Simulation summary

Compound, Case, Theory, Remark, Work-function-corrected W 4f7/2 binding energy shift vs. W with 6 bonded F neighbours in WF6 vapour (Φ of the adsorbate-free surface added) [eV]
(0001) face of ruthenium with 25% of its hcp hollows filled by oxygen in a 2×2 superstructure, "W atom (bonded to 5 Cl, and to O of the surface) of intact adsorbed WCl5, surface concentration Γ = 0.99 nm⁻²", PBEsol ΔSCF on r2SCAN+rVV10 geometries, not checked against measurements; about the mean of a spin-split line; less sure for a transition metal in a compound, -7.54